Calculated properties

According to r2SCAN+U, NaCo2O4 [P2_1/m] has an atomic volume of 10.8 Å3/atom.
According to r2SCAN+D4, Bi2Ge2Te5 [C2/m] has an atomic volume of 32.6 Å3/atom.
According to r²SCAN, Rb3Sb3As4 [R3] has an atomic volume of 49.6 Å3/atom.
At the r²SCAN level, SrNi5Ge3 [Cmcm] (no spin) shows an atomic volume of 15.0 Å3/atom.
According to r²SCAN, Li2CuF4 [P2_1/c] has an atomic volume of 9.6 Å3/atom.
According to r2SCAN+U, CrSnO4 [C2/m] has an atomic volume of 10.8 Å3/atom.
According to r2SCAN+U, MgCrMoO4 [Imma] has an atomic volume of 11.2 Å3/atom.
According to PBE, V7Ir9 [I4/mmm] has an atomic volume of 14.0 Å3/atom.
According to HSE06, Li4ZrTiN4 [Cm] has an atomic volume of 9.4 Å3/atom.
According to HSE06, LiLaTi2O6 [R32] has an atomic volume of 11.1 Å3/atom.
According to r²SCAN, Ca2ReMnH6 [Fm-3m] has an atomic volume of 10.0 Å3/atom.
According to PBE, RbNbS2 [P6_3/mmc] has an atomic volume of 21.5 Å3/atom.